We ran r²SCAN + T-matrix and Boltzmann transport on Zr on the Hf site in monoclinic hafnium oxide (electrically neutral, 1x10^20 defects/cc) (remark: this method missed its lab check; the host's anharmonic force constants fit less well than usual) and found that its mean phonon-defect scattering rate from the mass change alone (1.5 THz) is 0.27 ns⁻¹, its mean phonon-defect scattering rate from the mass change alone (2 THz) is 0.91 ns⁻¹, its mean phonon-defect scattering rate from the mass change alone (3 THz) is 6.3 ns⁻¹, its mean phonon-defect scattering rate from the mass change alone (4 THz) is 25 ns⁻¹, its mean phonon-defect scattering rate from the mass change alone (6 THz) is 38 ns⁻¹ and its mean phonon-defect scattering rate from the mass change alone (8 THz) is 50 ns⁻¹.

When B on Ga's site in zinc-blende GaP (F-43m) (neutral, 1e20 defects/cm³) is calculated with HSE06 (partly with r²SCAN force constants) + T-matrix and Boltzmann transport (remark: the same calculation in r2SCAN missed its lab check), the mean phonon-defect scattering rate from the mass change alone (0.5 THz) is 0.0062 ns⁻¹, the mean phonon-defect scattering rate from the mass change alone (1 THz) is 0.10 ns⁻¹, the mean phonon-defect scattering rate from the mass change alone (1.5 THz) is 0.54 ns⁻¹, the mean phonon-defect scattering rate from the mass change alone (2 THz) is 1.9 ns⁻¹ and the mean phonon-defect scattering rate from the mass change alone (3 THz) is 15 ns⁻¹.

When Ca on the Sn site in rutile tin dioxide (P4_2/mnm, no. 136) (defects of charge -2 at 1 × 10²⁰ cm⁻³, no scattering by free electrons or holes) is calculated with HSE06 (partly with r²SCAN force constants) + T-matrix and Boltzmann transport (remark: the same calculation in r2SCAN missed its lab check on dopants that give free carriers), the mean phonon-defect scattering rate from the mass change alone (1.5 THz) is 0.32 ns⁻¹, the mean phonon-defect scattering rate from the mass change alone (2 THz) is 1.0 ns⁻¹, the mean phonon-defect scattering rate from the mass change alone (3 THz) is 6.0 ns⁻¹, the mean phonon-defect scattering rate from the mass change alone (4 THz) is 24 ns⁻¹, the mean phonon-defect scattering rate from the mass change alone (6 THz) is 53 ns⁻¹ and the mean phonon-defect scattering rate from the mass change alone (8 THz) is 33 ns⁻¹.

We ran PBEsol (partly with r²SCAN force constants) + T-matrix and Boltzmann transport on Be on the Ge site in zinc-blende GeSi (ordered cell, defect charge -2, defect density 1e20 cm⁻³, scattering by free carriers not included) (remark: the same calculation in r2SCAN missed its lab check on dopants that give free carriers; from a small supercell, whose images affect the defect strongly; the real, disordered material conducts heat much less well) and found that its mean phonon-defect scattering rate from the mass change alone (0.5 THz) is 0.0089 ns⁻¹, its mean phonon-defect scattering rate from the mass change alone (1 THz) is 0.14 ns⁻¹, its mean phonon-defect scattering rate from the mass change alone (1.5 THz) is 0.72 ns⁻¹, its mean phonon-defect scattering rate from the mass change alone (2 THz) is 2.7 ns⁻¹, its mean phonon-defect scattering rate from the mass change alone (3 THz) is 26 ns⁻¹ and its mean phonon-defect scattering rate from the mass change alone (4 THz) is 62 ns⁻¹.

We ran PBEsol (partly with r²SCAN force constants) + T-matrix and Boltzmann transport on B on the Ga site in indium gallium zinc oxide (R3m, no. 160) (ordered structure, neutral charge state, defect concentration 1×10²⁰ cm⁻³) (remark: the same calculation in r2SCAN missed its lab check; the real, disordered material conducts heat much less well) and found that its mean phonon-defect scattering rate from the mass change alone (0.5 THz) is 0.0043 ns⁻¹, its mean phonon-defect scattering rate from the mass change alone (1 THz) is 0.064 ns⁻¹, its mean phonon-defect scattering rate from the mass change alone (1.5 THz) is 0.32 ns⁻¹, its mean phonon-defect scattering rate from the mass change alone (2 THz) is 0.85 ns⁻¹, its mean phonon-defect scattering rate from the mass change alone (3 THz) is 1.8 ns⁻¹ and its mean phonon-defect scattering rate from the mass change alone (4 THz) is 5.7 ns⁻¹.

We ran PBEsol (partly with r²SCAN force constants) + T-matrix and Boltzmann transport on Pd on the C site in 4H-silicon carbide (4H polytype, C(h) site, q = +2, no phonon-carrier scattering, defect concentration 1×10²⁰ cm⁻³) (remark: the same calculation in r2SCAN missed its lab check on dopants that give free carriers; from a small supercell, whose images affect the defect strongly) and found that its mean phonon-defect scattering rate from the mass change alone (2 THz) is 1.2 ns⁻¹, its mean phonon-defect scattering rate from the mass change alone (3 THz) is 9.4 ns⁻¹, its mean phonon-defect scattering rate from the mass change alone (4 THz) is 66 ns⁻¹, its mean phonon-defect scattering rate from the mass change alone (6 THz) is 260 ns⁻¹, its mean phonon-defect scattering rate from the mass change alone (8 THz) is 74 ns⁻¹ and its mean phonon-defect scattering rate from the mass change alone (12 THz) is 80 ns⁻¹.

We ran PBEsol (partly with r²SCAN force constants) + T-matrix and Boltzmann transport on Cr on the Ga site in β-gallium oxide (C2/m, no. 12) (Ga(oct) site, charge-neutral, spin S = 3/2, N_def = 1×10²⁶ m⁻³) (remark: the same calculation in r2SCAN missed its lab check; leaves out scattering by the defect's spin or reorientation) and found that its mean phonon-defect scattering rate from the mass change alone (1.5 THz) is 0.031 ns⁻¹, its mean phonon-defect scattering rate from the mass change alone (2 THz) is 0.12 ns⁻¹, its mean phonon-defect scattering rate from the mass change alone (3 THz) is 0.51 ns⁻¹, its mean phonon-defect scattering rate from the mass change alone (4 THz) is 4.1 ns⁻¹ and its mean phonon-defect scattering rate from the mass change alone (6 THz) is 6.1 ns⁻¹.

When S on the O site in α-beryllium oxide (electrically neutral, 1x10^20 defects/cc) is calculated with PBEsol (partly with r²SCAN force constants) + T-matrix and Boltzmann transport (remark: the same calculation in r2SCAN missed its lab check), the mean phonon-defect scattering rate from the mass change alone (3 THz) is 0.19 ns⁻¹, the mean phonon-defect scattering rate from the mass change alone (4 THz) is 0.67 ns⁻¹, the mean phonon-defect scattering rate from the mass change alone (6 THz) is 5.1 ns⁻¹, the mean phonon-defect scattering rate from the mass change alone (8 THz) is 31 ns⁻¹, the mean phonon-defect scattering rate from the mass change alone (12 THz) is 38 ns⁻¹ and the mean phonon-defect scattering rate from the mass change alone (16 THz) is 45 ns⁻¹.

We ran r²SCAN + T-matrix and Boltzmann transport on Si on N's site in BN (F-43m) (charge -1, no free-carrier scattering, 1e20 defects/cm³) (remark: this method missed its lab check on dopants that give free carriers) and found that its mean phonon-defect scattering rate from the mass change alone (3 THz) is 0.029 ns⁻¹, its mean phonon-defect scattering rate from the mass change alone (4 THz) is 0.098 ns⁻¹, its mean phonon-defect scattering rate from the mass change alone (6 THz) is 0.59 ns⁻¹, its mean phonon-defect scattering rate from the mass change alone (8 THz) is 2.4 ns⁻¹, its mean phonon-defect scattering rate from the mass change alone (12 THz) is 28 ns⁻¹ and its mean phonon-defect scattering rate from the mass change alone (16 THz) is 63 ns⁻¹.

When Sb on In's site in zinc-blende InP (F-43m) (charge +2, no free-carrier scattering, 1e20 defects/cm³) is calculated with HSE06 (partly with r²SCAN force constants) + T-matrix and Boltzmann transport (remark: the same calculation in r2SCAN missed its lab check on dopants that give free carriers), the mean phonon-defect scattering rate from the mass change alone (0.5 THz) is 0.00017 ns⁻¹, the mean phonon-defect scattering rate from the mass change alone (1 THz) is 0.0039 ns⁻¹, the mean phonon-defect scattering rate from the mass change alone (1.5 THz) is 0.044 ns⁻¹, the mean phonon-defect scattering rate from the mass change alone (2 THz) is 0.38 ns⁻¹ and the mean phonon-defect scattering rate from the mass change alone (3 THz) is 0.42 ns⁻¹.

When O on Ge's site in diamond-cubic Ge (Fd-3m) (neutral, O relaxed off the site, 1e20 defects/cm³) is calculated with r²SCAN + T-matrix and Boltzmann transport (remark: this method missed its lab check; rough, as an atom is too loosely held to be harmonic; sensitive to a small gap between the defect's levels), the mean phonon-defect scattering rate from the mass change alone (0.5 THz) is 0.0065 ns⁻¹, the mean phonon-defect scattering rate from the mass change alone (1 THz) is 0.11 ns⁻¹, the mean phonon-defect scattering rate from the mass change alone (1.5 THz) is 0.61 ns⁻¹, the mean phonon-defect scattering rate from the mass change alone (2 THz) is 3.6 ns⁻¹, the mean phonon-defect scattering rate from the mass change alone (3 THz) is 23 ns⁻¹ and the mean phonon-defect scattering rate from the mass change alone (4 THz) is 32 ns⁻¹.

We ran HSE06 (partly with r²SCAN force constants) + T-matrix and Boltzmann transport on Sb on the As site in cubic boron arsenide (F-43m, no. 216) (electrically neutral, 1x10^20 defects/cc) (remark: the same calculation in r2SCAN missed its lab check) and found that its mean phonon-defect scattering rate from the mass change alone (1.5 THz) is 0.096 ns⁻¹, its mean phonon-defect scattering rate from the mass change alone (2 THz) is 0.35 ns⁻¹, its mean phonon-defect scattering rate from the mass change alone (3 THz) is 3.2 ns⁻¹, its mean phonon-defect scattering rate from the mass change alone (4 THz) is 29 ns⁻¹, its mean phonon-defect scattering rate from the mass change alone (6 THz) is 28 ns⁻¹ and its mean phonon-defect scattering rate from the mass change alone (8 THz) is 27 ns⁻¹.